Computed values

## Ta6NbC7 (space group Immm), Hf at the Ta position (site 3 of 3), doped with 8.33% hafnium
DFT (PBEsol) results
density of states within about 0.4 eV of the Fermi level: 0.312 states/eV per atom